DFT results

r²SCAN+rVV10 gives CuMg2GaS4 (space group #121) a maximum M2 (longitudinal acoustic mode) of 1.79 10⁻¹⁵ s³/kg, a maximum Brillouin figure of merit n⁷p²/(ρv) of 139 10⁻⁹ m² s/kg, a mean refractive index change per unit pressure of 0.94 10⁻³ per GPa and a stress-optical constant C_max of 19.86 per TPa.